DFT results

Rb2NbSe3 (#2) was studied in r2SCAN+rVV10, where its effective mass of electrons equals 2.50 m0. MgPd2Pt5 (I4/mmm) was studied in r2SCAN, where its Fermi-level density of states equals 0.85 per eV per atom.